Formula, System, Functional, Remark, 0 K thermochemical threshold energy [eV]
gas-phase dissociative electron attachment e⁻ + nBuNH2 → CH3CH2CH2CHNH2⁻ + H, parent molecule: butylamine, r2SCAN-D4//ωB97X-D3(BJ), not checked against measurements, 4.10
gas-phase dissociative electron attachment e⁻ + Ge(CH2SiMe3)Cl3 → Ge(CH2SiMe3)Cl2⁻ + Cl, -, B2GP-PLYP-D3(BJ)//ωB97X-D3(BJ), not checked against measurements, 1.10
gas-phase dissociative ionization e⁻ + LaCl2(NEtMe) → LaCl(NEtMe)⁺ + Cl + 2 e⁻, -, PBE0-D3(BJ)//ωB97X-D3(BJ), not checked against measurements, 10.43
gas-phase dissociative ionization e⁻ + HfCl(NMe2) → Hf(NMe2) + Cl⁺ + 2 e⁻, -, B2GP-PLYP-D3(BJ)//ωB97X-D3(BJ), not checked against measurements; the spin-orbit correction may lower a closed shell slightly too much, 18.18
SnH2I⁺ + H + 2e⁻ channel in electron ionization of gaseous SnH3I, -, ωB97M-V//ωB97X-D3(BJ), not checked against measurements, 10.64
appearance of F⁺ from gaseous ZrH2F2 under electron impact (co-products: ZrH2F + 2 e⁻), -, B2GP-PLYP-D3(BJ)//ωB97X-D3(BJ), not checked against measurements, 24.28
Mg(OH)⁺ + Cl + 2e⁻ channel in electron ionization of gaseous MgCl(OH), -, r2SCAN-D4//ωB97X-D3(BJ), not checked against measurements, 12.21
electron-attachment-induced fragmentation of vapor-phase AlF(NH2)2 into Al(NH2)2⁻ and neutral F, -, r2SCAN-D4//ωB97X-D3(BJ), not checked against measurements, 5.86
the gas-phase dissociative electron attachment e⁻ + BH(OH)2 → BH(OH)⁻ + OH, -, r2SCAN-D4//ωB97X-D3(BJ), not checked against measurements, 6.24
electron-impact dissociative attachment of AlO(OH) gas forming Al(OH) and O⁻, -, B2GP-PLYP-D3(BJ)//ωB97X-D3(BJ), not checked against measurements, 3.02
the gas-phase dissociative ionization e⁻ + CF3CH2CH3 → CH3CHCF3 + H⁺ + 2 e⁻, "parent molecule: 1,1,1-trifluoropropane", r2SCAN-D4//ωB97X-D3(BJ), -, 17.64
gas-phase dissociative ionization e⁻ + W(tBu)Cl5 → W(tBu)Cl4⁺ + Cl + 2 e⁻, -, ωB97M-V//ωB97X-D3(BJ), not checked against measurements; a ground state's spin is unsure, 9.82